GeN₂Sr(0 0 1) slab in P2₁/c, No. 14, 5.2 Å film by HSE12s+SOC → computed Eg 2.35 eV
GaPtSr in P6̄m2, No. 187, neutral gallium monovacancy, 24-atom cell by TASK → density of states within about 0.4 eV of the Fermi energy 0.524 states/eV per atom
strontium titanium oxide in P2₁/m, No. 11 by OFR2 (remark: doubtful: it includes the strain energy of another functional's geometry) → formation energy per atom -3.22 eV per atom; vs experimental value: SrTiO3 (cubic, Pm-3m): formation enthalpy -1684 kJ/mol, or -3.491 eV/atom
Zn4TeSSe2 in Pm by WC → formation energy per atom -0.61 eV per atom
C40 tungsten silicide by HSE06 → computed maximum bandgap in the neighbourhood of the Fermi energy 0.404 eV, computed E_gap (HOMO-LUMO) 0.404 eV; vs experimental value: WSi2 (hexagonal, P6222): band gap 0.4 eV (film, from temperature dependence of resistivity, resistivity versus temperature)
AcBLi₂S₄(1 0 0) slab in I4̄2m, No. 121, 15.8 Å film by MS0 → computed Eg 2.43 eV
Pt5Ni4 in C2/m by PBEsol → longitudinal wave velocity of the polycrystalline aggregate 4.687 km s⁻¹, transverse acoustic velocity vT in polycrystalline form 2.302 km s⁻¹, Debye temperature from elastic constants 326.1 K
CsCuF₃ in P4/mbm, No. 127 by PBEsol+SOC → density of states within about 0.2 eV of the Fermi energy 0.232 states/eV per atom, highest spin magnetic moment among all atomic sites 0.130 μ_B, maximum absolute site-resolved orbital moment m_orb 0.017 μ_B
Co4Al5Si in C2/m, (010) surface, 4.0 Å film by r2SCAN → density of states within about 0.2 eV of the Fermi energy 0.797 states/eV per atom
AuIrTi₄ in P4/mmm, No. 123 by PBEsol+DMFT → long-time d-shell moment in the paramagnet (maximum over sites) 0.098 μ_B, highest instantaneous on-site magnetic moment of the d electrons 1.661 μ_B, quasiparticle mass enhancement 1.130
HfN₇NbTi₅ in Imm2, No. 44 by WC (remark: doubtful: it includes the strain energy of another functional's geometry) → formation energy per atom -2.04 eV per atom
SrThCl6 in R-3, (10-10) surface, 5.9 Å film by HSE06 → computed Eg 5.62 eV
ScAsSe in Pnma, (001) surface, 13.6 Å film by r2SCAN+D3(BJ)-ATM → electron affinity χ 4.51 eV
BaMg₅Pt₂ in Immm, No. 71 by HISS → computed Eg 0.00 eV
Ba2ScSbO6 in Fm-3m, P substituting for O, 1 in 24 by PBEsol → ΔE_sub 7.58 eV
Cd₂OS(1 1 0) slab in I4̄2d, No. 122, 7.7 Å film by PBEsol → surface energy γ 0.56 J/m²